Calculated properties

The reaction AsH3(g) → AsH2* + H* (dissociative adsorption; AsH2 goes to the Al atom and H to the N atom) at two bonded surface atoms (bare Al and bare N) on clean AlN(10-10) (1.23 nm² cell) was studied in r2SCAN+rVV10, where its new As-Al bond length in the product equals 2.47 angstrom and its new H-N bond length in the product equals 1.02 angstrom.

Within optB88-vdW//rev-vdW-DF2, AlI2(ads) → AlI(ads) + I(ads) on Al/Cu-terminated θ-CuAl2(101) (remark: this method puts whole depositions too far uphill) is found to have a surface reaction energy ΔE, each adsorbate in its own cell of -0.15 eV.

The Li-P pair (Li_Ga–P_N) in alpha-gallium nitride (charge -1, spin 1/2, about C3v symmetry, nucleus: N with 4 Ga at 1.95 to 1.96 Å, 3.4 Å from the atom with the most spin, mean of 3 alike) was studied in r2SCAN on HSE06 geometries, where its ¹⁴N nuclear quadrupole coupling constant equals 0.26 MHz and its local spin population from Voronoi analysis equals 0.034 electrons.

Zn at the Ti position (Zn_Ti) in anatase titanium dioxide (I4_1/amd) (charge -1, spin 1/2, about C2v symmetry, nucleus: Ti with 6 O at 1.84 to 2.07 Å, 2.07 Å from the atom with the most spin, mean of 2 alike) was studied in DD-PBE0 on HSE06 geometries (remark: this charge is never the stable one), where its isotropic HFCC of titanium-47 equals 3.12 MHz, its A_dip(⁴⁷Ti) (A∥ = A_iso + 2A_dip) equals -0.18 MHz, its ⁴⁷Ti QCC equals 18.0 MHz and its local spin population from Voronoi analysis equals -0.022 electrons.

The Cl-Si pair (Cl_O–Si_Al) in sapphire (alumina) (charge -1, spin 1/2, about C1 symmetry, nucleus: Al with 6 O at 1.87 to 2.21 Å, 2.48 Å from the atom with the most spin) was studied in r2SCAN on HSE06 geometries, where its e²qQ/h of ²⁷Al equals 0.93 MHz and its local spin population from Voronoi analysis equals 0.046 electrons.

gaseous ZrH2F2 (name: difluorodihydridozirconium) was studied in G0W0@ωB97X-D3(BJ)//ωB97X-D3(BJ) (remark: not checked against measurements), where its binding energy of occupied level 7, counted from the highest, with levels of like energy grouped equals 38.7 eV and its binding energy of occupied level 8, counted from the highest, with levels of like energy grouped equals 39.6 eV.

Within r²SCAN, a Ga atom (bonded to 4 O; 3.13 Å from the defect) at an O vacancy holding one H (charge +1; as H on metal; the missing O was bonded to 2 Ga and 1 Zn; nearest metals Ga at 1.8 Å, Zn at 2.0 Å, Ga at 3.1 Å, Ga at 3.5 Å and Zn at 3.6 Å) in amorphous Ga-Zn-O with Ga:Zn = 1:1 (remark: such values missed their lab check; a learned potential made the glass; the sign means little, as η is near 1) is found to have a nuclear quadrupole coupling constant C_Q of ⁷¹Ga of -17.0 MHz and an EFG asymmetry parameter η of 0.95.

the third TS in the Si-N bond-breaking reaction between OH⁻(aq) and the SiCN model cluster Si(OH)3-N(CH3)SiH3 (3 further explicit waters, etchant at 1 mol/L, associative path; at this point: Si-N breaks) was studied in ωB97M-V/SMD//B3LYP-D4, where its Wiberg bond index (WBI) for the Si-N bond to the departing group equals 0.21, its IAO charge on the central Si atom equals 1.86 e and its IAO partial charge of the leaving nitrogen atom equals -0.81 e.

Within optB88-vdW//rev-vdW-DF2, the decomposition of adsorbed Rh(cyclo[C(CHCH3)CHCHCHCH])(1,3-cyclohexadiene) to adsorbed Rh(1,3-cyclohexadiene) and adsorbed cyclo[C(CHCH3)CHCHCHCH] on the (100) surface of rhodium (chd: 1,3-cyclohexadiene) (remark: this method puts whole depositions too far uphill; a bond is so stretched that an adsorbate may be little more than its pieces; an adsorbate's ring lies on the surface, and has nearly left its metal) is found to have a surface reaction energy ΔE, each adsorbate in its own cell of -0.19 eV.

Within HSE, the Se-F pair (Se_Si–F_i) in diamond cubic silicon (Fd-3m) (net spin 0 μB at charge +1 and 1 μB at charge 0) (remark: it has rearranged away from the named sites; depends on the cell's size; such energies were too low in their lab check) is found to have an E_abs for electron photoemission to the conduction band from q = 0 (vertical) of 0.07 eV, a vertical emission energy for radiative hole capture at charge state 0 of 1.07 eV and an E_abs for hole photoemission to the valence band from q = +1 (vertical) of 1.10 eV.

Within r2SCAN ΔSCF on r2SCAN+rVV10 geometries, a surface Al atom (bonded to 9 Al, and to Ti of the adsorbate; 0.1 Å above the adsorbate-free surface's top heavy atom; one of 2 alike) beside intact adsorbed Ti(NMe2)4 on clean Al(111) surface (coverage 0.91 per nm²) (remark: its lab check passed, but had no case like this; partly dissociated, with a bond stretched by over 18%) is found to have an Al 2p3/2 BE (vs. EF, one-point calibration to experiment) of 72.43 eV, an Al 2p3/2 chemical shift referenced to the substrate's own Al 2p3/2 line of -0.22 eV, an initial-state part of BE(Al 2p3/2) − BE(substrate Al 2p3/2) of -0.18 eV and an Al 2p3/2 XPS shift due to final-state effects, measured from the substrate's own peak of -0.04 eV.

An O atom (in C5H7O2; bonded to C, and to Zr of the surface; accepting an H bond from O) of reacted acetylacetone (enol) (split into C5H7O2 (on Zr) and H (on O)) on clean monoclinic ZrO2(001) slab (coverage 0.93 per nm²) was studied in r2SCAN+rVV10 (remark: the surface is metastable, as it has a lower form; other products may be lower), where its O-C bond distance equals 1.29 angstrom, its r(O_ads–Zr_surf) equals 2.17 angstrom, its H···A hydrogen-bond length (accepted from O) equals 1.79 angstrom and its height z (z = 0 at the top heavy atom of the adsorbate-free surface) equals 0.9 angstrom.

Within ωB97M-V/SMD//B3LYP-D4, OH⁻-induced rupture of the Si–Si bond in the model silicon cluster SiF3-SiF3 in water (3 further explicit waters, etchant at 1 mol/L, associative path) (remark: this method missed its lab check) is found to have an electronic energy of the fourth transition state relative to the separated reactants (Si-O forms and 2 H transfers) of -168.3 kJ/mol and a ΔEel(separated reactants → product complex) of -298.2 kJ/mol.

Within r2SCAN+rVV10, a surface C atom (bonded to C and 3 Si; 0.1 Å above the adsorbate-free surface's top heavy atom) beside adsorbed atomic O on bare 4H-SiC(11-20) (coverage 0.93 per nm²) (remark: a bond of the surface opens) is found to have an interatomic distance between bonded C atoms of 1.58 angstrom, a shortest C–Si bond of 1.90 angstrom and a largest bond length d(C–Si) of 1.94 angstrom.

Within ωB97M-V//ωB97X-D3(BJ), the gas-phase dissociative electron attachment e⁻ + Zr(NCO)(NMe2)3 → Zr(NCO)(NMe2)2 + NMe2⁻ (remark: not checked against measurements) is found to have a thermochemical threshold Eth(0 K) of 3.39 eV.

Within LC-ωPBE-D3(BJ)/SMD//B3LYP-D4, Ge–O bond cleavage in Ge(OGeH3)2(OH)-OGeH3 (a cluster model of GeO2) by H2O2 in aqueous solution with the reagent's O–O bond left intact (3 further explicit waters, etchant at 1 mol/L, associative path) (remark: this method missed its lab check) is found to have an effective activation Gibbs energy at 25 °C (maximum rise above the lowest preceding minimum, reactants included) of 72.7 kJ/mol and a lg(k/s⁻¹) per bond from Eyring theory at 25 °C and c(etchant) = 1 mol/L of 0.1.

The F-P pair (F_O–P_Si) in hafnon (hafnium silicate) (charge -1, spin 1/2, about C1 symmetry, nucleus: O with 1 Si at 1.66 Å and 2 Hf at 2.07 to 2.28 Å, 2.87 Å from the atom with the most spin) was studied in HSE (remark: this charge is never the stable one), where its principal component of A(¹⁷O) with the smallest absolute value equals -10.8 MHz, its ¹⁷O HFC principal value Aii (second largest in magnitude) equals -11.0 MHz, its ¹⁷O principal hyperfine coupling constant (largest in magnitude) equals -16.6 MHz and its core-polarization contribution to the ¹⁷O isotropic hyperfine coupling constant equals 1.17 MHz.

Within G0W0@ωB97X-D3(BJ)//ωB97X-D3(BJ), gaseous AlH(OH) (name: hydrido(hydroxo)aluminium) (remark: not checked against measurements) is found to have a binding energy of occupied level 7, counted from the highest, with levels of like energy grouped of 17.5 eV and a binding energy of occupied level 8, counted from the highest, with levels of like energy grouped of 30.6 eV.

Within r2SCAN on HSE06 geometries, P at the Si position (P_Si) in tetragonal zirconium silicate (I4_1/amd) (charge 0, spin 1/2, about Cs symmetry, nucleus: O with 1 P at 1.52 Å and 2 Zr at 2.28 to 2.31 Å, 2.28 Å from the atom with the most spin) (remark: this charge is never the stable one) is found to have an eQV_zz/h at the ¹⁷O nucleus of -5.13 MHz and a local spin population from Voronoi analysis of 0.029 electrons.

Zr migration by the vacancy mechanism in AuAl2 (Fm-3m) (on Al's site, paired with a vacancy of Al) was studied in PBEsol on r2SCAN geometries (remark: the same calculation in r2SCAN missed its lab check), where its extrinsic diffusion activation energy (fixed vacancy concentration) equals 0.66 eV.

Al on C's site next to Al on C's site in C (Fd-3m) (charge +1, spin 1/2, about Cs symmetry, nucleus: C with 3 C at 1.50 to 1.51 Å and 1 Al at 1.94 Å, with the most spin) was studied in r2SCAN on HSE06 geometries, where its local spin population from Voronoi analysis equals 0.285 electrons.

Within r2SCAN on r2SCAN+rVV10 geometries, one HF molecule in amorphous SiO_x (x = 1.75) in a supercell of composition Si40O70 (at one cell's lowest site, centred 2.61 Å from the nearest atom of the undisturbed glass, closest contact H to O 1.67 Å) (remark: not checked against measurements; the glass is a bond-switching model) is found to have an incorporation energy relative to the isolated gas species (negative if bound) of -0.52 eV.

the dissociation of adsorbed CH3CH2I into C2H5* and I* on Ru(0001) bearing 1.3 hexafluoroacetylacetonate per nm² (1.59 nm² cell, hfac: hexafluoroacetylacetonate) was studied in rev-vdW-DF2 (remark: not checked against measurements), where its surface reaction energy ΔE, each adsorbate in its own cell equals -1.51 eV.

Within r²SCAN, orthorhombic nickel monosilicide (Pnma) (MnP-type structure, axes b < a < c, in uniaxial strain normal to (010), lateral lattice held) (remark: past the first instability in r2SCAN) is found to have a ΔV/V0 at 33% tensile strain of 33.0 %, a ΔV/V0 at 33.8% tensile strain of 33.8 %, a ΔV/V0 at 34.5% tensile strain of 34.5 %, a ΔV/V0 at 36% tensile strain of 36.0 %, a ΔV/V0 at 36.8% tensile strain of 36.7 % and a ΔV/V0 at 37.1% tensile strain of 37.1 %.

An O atom (bonded to 3 In; 3.67 Å from the defect) at an O vacancy holding one H (charge -1; as H on metal; the missing O was bonded to 4 In; nearest metals In at 2.0 Å, In at 2.5 Å, In at 2.5 Å, Ga at 2.7 Å and In at 3.2 Å) in In-Ga-Zn oxide (amorphous, 10:1:1 metal atomic ratio) was studied in r²SCAN (remark: not checked against measurements; a learned potential made the glass; it may ionize in a larger cell; metals trap two of the electrons, and in HSE06 such forms are almost never as stable as charge +1; includes a lasting rearrangement of the glass; without the cell's charged background, about 0.2 eV higher per unit of positive charge; with the core hole its sign may differ), where its initial-state oxygen 1s core-electron binding energy minus its mean value in the film without defects equals -0.31 eV and its O 1s binding energy shift in the initial-state approximation, relative to the same atom without the defect equals -0.04 eV.

A Ga atom (bonded to 4 O; 2.52 Å from the defect) at interstitial H (charge -1; as a hydroxyl; nearest metals Zn at 2.5 Å, Ga at 2.5 Å, Ga at 2.6 Å, Zn at 2.9 Å and Ga at 3.1 Å) in In-Ga-Zn oxide (amorphous, 1:2:1 metal atomic ratio) was studied in HSE06 on r2SCAN geometries (remark: such values missed their lab check; a learned potential made the glass; it may ionize in a larger cell; metals trap two of the electrons, and in HSE06 such forms are almost never as stable as charge +1; includes a lasting rearrangement of the glass), where its nuclear quadrupole coupling constant C_Q of ⁷¹Ga equals 9.4 MHz.

Within HISS, hydrogen interstitial (H_i) in amorphous Sn-Zn oxide with Sn:Zn = 1:1 (155-atom sample no. 5, Fermi level at the conduction band minimum, against ½H2) (remark: a learned potential made the glass; not checked against measurements; includes a lasting rearrangement of the glass) is found to have a formation energy of a hydroxyl with two nearby trapped electrons at the most stable site in charge state -1 of -0.02 eV.

Within r²SCAN, boundary diffusion of H along the Σ5 (001) TGB in face-centered cubic Cu (remark: this method missed its lab check) is found to have a solute segregation energy from the preferred site in bulk copper (negative for binding) of -0.19 eV.

Ga on Hf's site next to interstitial H in HfZrO4 (Pc) (polar orthorhombic phase, Hf and Zr in alternate (001) planes, charge +1, spin 1/2, about C1 symmetry, nucleus: Zr with 7 O at 2.04 to 2.28 Å, 2.14 Å from the atom with the most spin) was studied in HSE (remark: a lower, rearranged state exists; the isotropic part is numerically unsure by about 3 MHz; the isotropic part lacks core polarization), where its ⁹¹Zr principal hyperfine coupling constant of smallest magnitude equals 6.83 MHz, its A(⁹¹Zr) principal value (middle in magnitude) equals 7.57 MHz and its largest-magnitude principal value of the ⁹¹Zr hyperfine tensor equals 8.24 MHz.

An O atom (of a hydroxyl; neighbours Ga at 2.04 Å (which has 5 O), In at 2.26 Å (5 O), In at 2.42 Å (6 O); H at 0.976 Å; 0.98 Å from the defect) at interstitial H (charge +1; as a hydroxyl; nearest metals Ga at 2.5 Å, In at 2.8 Å, In at 2.9 Å, In at 3.0 Å and In at 3.0 Å) in low-density non-crystalline InGaZnO4 (mass density 4.75 g/cm³) was studied in r2SCAN with a full core hole (remark: such values missed their lab check; a learned potential made the glass; includes a lasting rearrangement of the glass), where its O K-edge absorption onset shift relative to the same atom without the defect equals 1.83 eV and its shift in the center of gravity of the O K-edge absorption relative to the same atom without the defect equals 0.92 eV.

a bilayer of PtSSe (Se-Pt-S from the bottom) on GaS sliding from AbbA BaC to AbbA CbA stacking (sites lettered from the bottom, anions in capitals, strained to a common lattice) was studied in rev-vdW-DF2 (remark: not checked against measurements; sensitive to the choice of valence shells), where its interlayer binding energy (in AbbA BaC stacking) equals 16.41 meV/Å², its sliding barrier starting from the AbbA BaC stacking configuration equals 14.07 meV per unit cell, its sliding barrier per area (out of AbbA BaC stacking) equals 1.244 meV/Å², its sliding energy barrier out of the AbbA CbA stacking equals 13.66 meV per unit cell and its peak interlayer shear stress (out of AbbA BaC stacking) equals 284 MPa.

Within ωB97M-V/SMD//B3LYP-D4, the 2nd TS for Si-Ge cleavage with OH⁻(aq) as the etching species and the Si(OH)3-Ge(SiH3)3 cluster standing in for SiGe (3 further explicit waters, etchant at 1 mol/L, associative path; at this point: Si-Ge breaks) is found to have a Wiberg bond index (WBI) for the Si-Ge bond to the departing group of 0.43, an IAO charge on the central Si atom of 1.77 e and an IAO partial charge of the leaving germanium atom of -0.48 e.